{"formula": "elementary step CH₃C(C)C(CC)CHCHCC* + * → CH₃C(C)C(C)CHCHCC* + C* on Ru(0001)", "xc": "harmonic transition-state theory on optB88-vdW//rev-vdW-DF2", "remark": "the same calculation in rev-vdW-DF2 missed its lab check on barriers", "decadic logarithm of the forward rate coefficient in s⁻¹ at 200 °C": 4.0, "decadic logarithm of the forward rate coefficient in s⁻¹ at 300 °C": 5.7, "decadic logarithm of the forward rate coefficient in s⁻¹ at 400 °C": 6.8, "log10(k_rev/s⁻¹) at 300 °C, per site at unit coverages": 0.3}
{"formula": "the reaction MoCp(CO)2(NO)* → MoCp(CO)(NO)* + CO* on Mo(111)", "xc": "harmonic transition-state theory on optB88-vdW//rev-vdW-DF2", "remark": "the same calculation in rev-vdW-DF2 missed its lab check on barriers; it probably has a faster way to split", "decadic logarithm of the forward rate coefficient in s⁻¹ at 200 °C": 12.0, "decadic logarithm of the forward rate coefficient in s⁻¹ at 300 °C": 12.3, "decadic logarithm of the forward rate coefficient in s⁻¹ at 400 °C": 12.4, "log10(k_rev/s⁻¹) at 300 °C, per site at unit coverages": 9.8, "log10 of the reactive sticking coefficient at 300 °C": 0.0}